Computed values

formula  case  method  remark  ionisation energy (from the bulk band edge, mean of both faces) [eV]
unsupported 6-cation-layer ZrO2 (001) slab cleaved from the monoclinic P21/c phase  at +3% biaxial strain, bare  r2SCAN+rVV10  the same calculation in HSE06 missed its lab check; the k-mesh can miss a band edge  7.39